Crystal; System; Theory; Remark; Joint adsorption energy of both molecules prior to reaction, with negative values for bound states [eV]; Energy of reaction between the separated reactants and the separated products [eV]; Reaction energy from the separated reactants to the separated products, at the best site found [eV]; Final-state energy before desorption, relative to the separated reactants [eV]; Desorption energy (E_des) of both product molecules [eV]
amorphous SiO2 with a surface OH concentration of 4.1 × 10¹⁴ cm⁻²; etch step (*O)3Si(OH) + HF(g) + HF(g) → (*O)3SiF + HF(g) + H2O(g) (HF replacing OH, with a second HF as the proton's relay), at a site where one Si atom starts bonded to O at 1.59, O at 1.61, O at 1.64, O at 1.65 Å, 1.45 nm² cell; ωB97M-V//r2SCAN+rVV10; "not checked against measurements; one patch of a glass that a learned potential made; one site of one small amorphous model; the surface is metastable, as it has a lower form"; -1.27; -0.17; -0.29; -0.92; 0.75